Simulation summary

r2SCAN meta-GGA run on reduced-density amorphous InGaZnO4 (ρ = 5.53 g cm⁻³), O atom (bonded to 1 In and 2 Ga; 3.05 Å from the defect) at an O vacancy holding two H (charge 0; as two H on metals; the missing O was bonded to 1 In and 2 Ga; nearest metals Ga at 1.6 Å, In at 2.2 Å, Ga at 2.5 Å, Zn at 2.9 Å and Ga at 3.6 Å) (remark: such values missed their lab check; a learned potential made the glass) finished: ¹⁷O quadrupolar coupling constant C_Q = 3.40 MHz, quadrupolar asymmetry = 0.64